Calculated properties

Formula	Space group	Case	Method	Area fraction of {001} facets in the Wulff shape [%]
BaCo2B2	I4/mmm	face: (0 0 1)	r2SCAN	39
K2La2AlNb2O10	I4/mmm, No. 139	face: (0 0 1)	r2SCAN	70
In2GeTe	P-4m2, No. 115	face: (0 0 1)	r²SCAN+rVV10	0.0
Na2TiTaAl4	P4/mmm, No. 123	face: (0 0 1)	r2SCAN	44
ordered Mg0.25Hg0.5Zn0.25Te	I-42m, No. 121	face: (0 0 1)	r²SCAN+rVV10	21
Na2CaOs4P4	I4/mmm	face: (0 0 1)	r2SCAN	65
Sr2Ho3Ir4Ge4Si6	P4/mbm	face: (0 0 1)	r2SCAN	3
Na2La2Ti2GeO10	I4/mmm	face: (0 0 1)	r2SCAN	55